Computed values

| formula | system | functional | remark | thermodynamic threshold energy at 0 K [eV] |
|---|---|---|---|---|
| the gas-phase dissociative ionization e⁻ + PMe2(tBu) → PMe(tBu)⁺ + CH3 + 2 e⁻ | - | CCSD(T)//ωB97X-D3(BJ) | not checked against measurements | 10.48 |
| capture of a free electron by vapor-phase TaCl4(NiPr2) with dissociation to TaCl4⁻ + NiPr2 | - | B2GP-PLYP-D3(BJ)//ωB97X-D3(BJ) | not checked against measurements; a ground state's spin is unsure | 1.83 |
| gas-phase dissociative ionization e⁻ + Si(NMe2)3(OiPr) → Si(NMe2)2(OiPr) + NMe2⁺ (rearranged) + 2 e⁻ | - | PBE0-D3(BJ)//ωB97X-D3(BJ) | not checked against measurements | 9.94 |
| gas-phase dissociative electron attachment e⁻ + BBr3(PMe3) → BBr3⁻ + PMe3 | - | CCSD(T)//ωB97X-D3(BJ) | not checked against measurements | 0.64 |
| electron-impact ionization of the gaseous pyridine adduct of WCl5 yielding the pyridine cation, neutral WCl5 and 2 electrons | py: pyridine | B2GP-PLYP-D3(BJ)//ωB97X-D3(BJ) | not checked against measurements | 10.57 |
| BCl2(hfac) + e⁻ → BCl2 + hfac⁻ (gas-phase DEA) | hfac: hexafluoroacetylacetonato | PBE0-D3(BJ)//ωB97X-D3(BJ) | not checked against measurements | 1.41 |
| gas-phase dissociative ionization e⁻ + AlCl2(NEt2) → AlCl(NEt2)⁺ + Cl + 2 e⁻ | - | CCSD(T)//ωB97X-D3(BJ) | not checked against measurements | 11.59 |
| gas-phase dissociative ionization e⁻ + GeH2(NMe2) → GeH2 + NMe2⁺ (rearranged) + 2 e⁻ | - | PBE0-D3(BJ)//ωB97X-D3(BJ) | not checked against measurements | 8.01 |
| gas-phase dissociative ionization e⁻ + HfCl3(hmds) → HfCl2(hmds) + Cl⁺ + 2 e⁻ | hmds: bis(trimethylsilyl)amido | PBE0-D3(BJ)//ωB97X-D3(BJ) | not checked against measurements | 18.17 |
| the gas-phase dissociative ionization e⁻ + CrCp(NH2) → Cr(NH2) + Cp⁺ + 2 e⁻ | - | ωB97M-V//ωB97X-D3(BJ) | not checked against measurements; unsure, as CCSD(T) disagrees | 11.83 |
| gas-phase dissociative ionization e⁻ + MgCpPh → MgPh + Cp⁺ + 2 e⁻ | - | ωB97M-V//ωB97X-D3(BJ) | not checked against measurements | 11.97 |
| the gas-phase dissociative ionization e⁻ + GaMe2(hmds) → GaMe2 + hmds⁺ (rearranged) + 2 e⁻ | hmds: bis(trimethylsilyl)amido | B2GP-PLYP-D3(BJ)//ωB97X-D3(BJ) | not checked against measurements | 9.84 |
| the gas-phase dissociative ionization e⁻ + RhCp(CO)(NCMe) → RhCp(NCMe)⁺ (rearranged) + CO + 2 e⁻ | NCMe: acetonitrile | ωB97M-V//ωB97X-D3(BJ) | not checked against measurements; far from the other functionals | 7.52 |
| the gas-phase dissociative ionization e⁻ + TiF3(NMe2) → TiF3 + NMe2⁺ (rearranged) + 2 e⁻ | - | B2GP-PLYP-D3(BJ)//ωB97X-D3(BJ) | not checked against measurements | 9.03 |
| gas-phase dissociative electron attachment e⁻ + GaF3(NHMe2) → GaF2(NHMe2)⁻ (as loosely held pieces) + F | - | CCSD(T)//ωB97X-D3(BJ) | not checked against measurements | 3.78 |
| electron-impact ionization of the gaseous pyridine adduct of W(CO)4 yielding the pyridine cation, neutral W(CO)4 and 2 electrons | py: pyridine | PBE0-D3(BJ)//ωB97X-D3(BJ) | not checked against measurements | 10.73 |
| gas-phase ion-pair formation e⁻ + TeCl(NEt2) → TeCl⁻ + NEt2⁺ (rearranged) + e⁻ | - | B2GP-PLYP-D3(BJ)//ωB97X-D3(BJ) | not checked against measurements | 4.81 |
| gas-phase ion-pair formation e⁻ + NbCl5(py) → NbCl5⁻ + pyridine⁺ + e⁻ | py: pyridine | PBE0-D3(BJ)//ωB97X-D3(BJ) | not checked against measurements | 6.90 |
| the gas-phase dissociative electron attachment e⁻ + AsMe2(OSiMe3) → AsMe(OSiMe3) + CH3⁻ | - | r2SCAN-D4//ωB97X-D3(BJ) | not checked against measurements | 2.62 |
| ionizing electron–Cr(CO)5(NH3) collision producing Cr(CO)5 + NH3⁺ + 2e in the gas phase | - | ωB97M-V//ωB97X-D3(BJ) | not checked against measurements | 11.26 |
| gas-phase dissociative ionization e⁻ + BMe3(thf) → BMe2(thf)⁺ + CH3 + 2 e⁻ | thf: tetrahydrofuran | r2SCAN-D4//ωB97X-D3(BJ) | not checked against measurements | 7.82 |
| dissociative electron attachment to MoCl5N(SiMe3)2 in the gas phase yielding the MoCl5⁻ anion and the neutral •N(SiMe3)2 radical | hmds: bis(trimethylsilyl)amido | PBE0-D3(BJ)//ωB97X-D3(BJ) | not checked against measurements; the double hybrid and the other functionals disagree | -2.70 |
| dissociative electron attachment to gas-phase ZrCl3(NiPr2) forming NiPr2⁻ and ZrCl3 | - | B2GP-PLYP-D3(BJ)//ωB97X-D3(BJ) | not checked against measurements | 3.43 |
| gas-phase dissociative ionization e⁻ + TePh2 → TePh⁺ + Ph + 2 e⁻ | - | PBE0-D3(BJ)//ωB97X-D3(BJ) | not checked against measurements | 10.48 |
| the gas-phase dissociative ionization e⁻ + La(NEtMe)2(OH) → La(NEtMe)(OH) + NEtMe⁺ (rearranged) + 2 e⁻ | - | B2GP-PLYP-D3(BJ)//ωB97X-D3(BJ) | not checked against measurements | 8.60 |
| gas-phase dissociative ionization e⁻ + SbH(NEtMe)2 → Sb(NEtMe)2⁺ + H + 2 e⁻ | - | PBE0-D3(BJ)//ωB97X-D3(BJ) | not checked against measurements | 8.48 |
| EI channel yielding rearranged C5H7O2⁺ and neutral Mn(OH) from gas-phase Mn(OH)(C5H7O2), with 2 electrons outgoing | acac: acetylacetonato | PBE0-D3(BJ)//ωB97X-D3(BJ) | not checked against measurements | 12.71 |
| electron-impact dissociative attachment of TiCl4(OH2) gas forming TiCl3(OH2) and Cl⁻ | - | CCSD(T)//ωB97X-D3(BJ) | not checked against measurements; some of this molecule's thresholds have a large triples correction | -0.19 |
| gas-phase dissociative ionization e⁻ + MnCp(CO)2(PF3) → MnCp(CO)(PF3)⁺ + CO + 2 e⁻ | - | r2SCAN-D4//ωB97X-D3(BJ) | not checked against measurements; the double hybrid and the other functionals disagree; a ground state's spin is unsure | 9.59 |
| gas-phase ion-pair formation e⁻ + MnCp(CO)2(PH3) → Mn(CO)2(PH3)⁺ + Cp⁻ + e⁻ | - | ωB97M-V//ωB97X-D3(BJ) | not checked against measurements; the double hybrid and the other functionals disagree | 8.21 |
| gas-phase dissociative ionization e⁻ + SbCl2(OiPr) → SbCl(OiPr) + Cl⁺ + 2 e⁻ | - | PBE0-D3(BJ)//ωB97X-D3(BJ) | not checked against measurements | 16.52 |
| gas-phase dissociative electron attachment e⁻ + AsCl2(NEt2) → AsCl2 + NEt2⁻ | - | CCSD(T)//ωB97X-D3(BJ) | not checked against measurements | 1.90 |